Computed values

r2SCAN on HSE06 geometries gives the point defect Mo_C in diamond (carbon) (charge -1, spin 1/2, about D2d symmetry, nucleus: C with 4 C at 1.52 to 1.54 Å, 5.06 Å from the atom with the most spin, mean of 4 alike) (remark: in a test radical the isotropic part was over 25% off the all-electron value) an isotropic HFCC for ¹³C of 3.27 MHz and a dipolar part of the ¹³C hyperfine interaction, (A∥ − A_iso)/2 of 0.16 MHz.
r2SCAN predicts that an O atom (bonded to 1 In and 3 Zn; 3.56 Å from the defect) at interstitial H (charge -1; as H on metal; nearest metals Ga at 1.6 Å, Zn at 2.2 Å, Zn at 2.6 Å, Ga at 3.1 Å and Ga at 3.2 Å) in In-Ga-Zn oxide (amorphous, 1:2:1 metal atomic ratio) (remark: not checked against measurements; a learned potential made the glass; usually not the lowest form at this charge; includes a lasting rearrangement of the glass; without the cell's charged background, about 0.2 eV higher per unit of positive charge; with the core hole its sign may differ) has an initial-state O 1s core-level binding energy shift relative to the O average in the defect-free film of -0.45 eV and an initial-state O 1s core-level binding energy shift relative to the same atom in the defect-free structure of -0.08 eV.
r2SCAN gives a Zn atom (with a share of the trapped electrons; neighbours O at 1.97 and 2.03 Å; nearest metal Zn at 2.47 Å; 1.23 Å from the defect) at an O vacancy with one H 2.7 Å away (charge -1; as H on metal; the missing O was bonded to 1 In and 2 Zn; the metals nearest to the vacant site are Zn at 1.2 Å, Zn at 1.8 Å, In at 2.3 Å, Ga at 2.9 Å and Ga at 2.9 Å) in amorphous InGaZnO4 (a-InGaZnO4) (remark: such values missed their lab check; a learned potential made the glass; metals trap two of the electrons, and in HSE06 such forms are almost never as stable as charge +1) an electric quadrupole interaction constant C_Q(⁶⁷Zn) of 40.7 MHz and a quadrupole asymmetry parameter η of 0.14.
RPBE predicts that S at the Σ11(113)[1-10] STGB in bcc Mo (areal solute density 1.01 atoms/nm²) (remark: the same calculation in r2SCAN missed its lab check) has an E_seg at the most stable site (reference: most stable site in bulk Mo, negative = bound) of -2.45 eV.
DD-PBE0 on HSE06 geometries predicts that F_O-Hf_La in A-lanthanum sesquioxide (charge -1, spin 1/2, on the O site with 6 La at a mean 2.73 Å, about C1 symmetry, nucleus: Hf with 5 O at 2.04 to 2.13 Å, part of the defect, 4.2 Å from the atom with the most spin) (remark: the cell is far too small for this state) has an integrated spin magnetization in the atom's Voronoi volume of 0.000 electrons.
r2SCAN+rVV10 gives the ligand transfer F* + SiCl2(CH3)2 → Cl* + SiFCl(CH3)2, which hands Cl to a top Hf atom (originally bonded to 6 F) on HfF4 (-111) (cell area 1.78 nm²) (remark: not checked against measurements) an E_ads before reaction (negative = bound) of -0.66 eV, an energy of reaction between the separated reactants and the separated products of -0.26 eV, a reaction energy before product desorption, relative to the separated reactants of -0.59 eV and a product desorption energy of 0.33 eV.
binary-encounter-Bethe (BEB) theory on G0W0 levels//ωB97X-D3(BJ) predicts that gaseous MoCp2(OMe)2 (name: bis(cyclopentadienyl)dimethoxomolybdenum) (remark: not checked against measurements) has a total electron impact ionisation cross-section at 50 eV of 39.9 Å², a total electron impact ionisation cross-section at 70 eV of 42.0 Å², a total electron impact ionisation cross-section at 100 eV of 40.8 Å², a total electron impact ionisation cross-section at 200 eV of 32.3 Å², a total electron impact ionisation cross-section at 500 eV of 19.0 Å² and a total electron impact ionisation cross-section at 1000 eV of 11.5 Å².
r2SCAN ΔSCF predicts that Be on Ga's site in zinc-blende GaSb [F-43m] (charge -1, atom: Sb with 1 Be at 2.48 Å and 3 Ga at 2.65 Å, 2.5 Å from the defect) (remark: such values missed their lab check, which had only other elements; one k-point can split like atoms by about 0.3 eV) has a ΔBE(Sb 3d) vs. defect-free bulk of -0.36 eV, an initial-state contribution to the Sb 3d core-level shift relative to the perfect crystal of -0.39 eV and a core-hole screening component of the antimony 3d XPS chemical shift vs. the defect-free crystal of 0.03 eV.
harmonic transition-state theory on rev-vdW-DF2 gives decomposition of adsorbed cyclic CCH2CHCHCHCH2CH2CH into adsorbed cyclic CCHCH2CH2CHCHCHCH plus adsorbed H on θ-CuAl2(101) with Al/Cu termination (remark: this method missed its lab check on barriers) a decadic logarithm of the forward rate coefficient in s⁻¹ at 200 °C of 2.7, a decadic logarithm of the forward rate coefficient in s⁻¹ at 300 °C of 4.5, a decadic logarithm of the forward rate coefficient in s⁻¹ at 400 °C of 5.8 and a common logarithm of the rate constant of the back reaction in s⁻¹ per site, at 300 °C and unit coverages of 5.3.
r2SCAN+rVV10//rev-vdW-DF2 gives MoO2Br* on tetragonal MoSi2(110) (Mo/Si termination) (remark: the same calculation in rev-vdW-DF2 missed its lab check on binding energies) a Gibbs free energy change on adsorption (harmonic) at 200 °C and 10 Pa of -3.26 eV, a Gibbs free energy change on adsorption (harmonic) at 300 °C and 10 Pa of -2.96 eV and a Gibbs free energy change on adsorption (harmonic) at 400 °C and 10 Pa of -2.67 eV.
r2SCAN predicts that one impact of a neutral 25 eV Cl atom on fluorinated (-111) surface of monoclinic HfO2 with 18.3 fluorine atoms per square nanometer (incident along the surface normal, aim point 0.1 Å from the topmost Hf, trajectory 0.54 Å from F (1.8 Å above the top) and 0.10 Å from a top Hf, T = 0 K, at peak force on the projectile) (remark: not checked against measurements; one trajectory, not a mean) has a potential energy referenced to the undisturbed surface and a distant projectile of 9.40 eV.
r2SCAN predicts that the point defect Be_Ga in 3C-gallium monophosphide (charge -1, atom: Ga with 4 P at 2.35 to 2.37 Å, 3.8 Å from the defect) has a QTAIM atomic charge of Ga in the ground state of 0.79 e and a Bader charge difference Δq of Ga (defective minus pristine crystal) of -0.01 e.